DFT results

BeK2Rb2AsP [#160] by SCAN -> CBM effective mass 0.30 m_e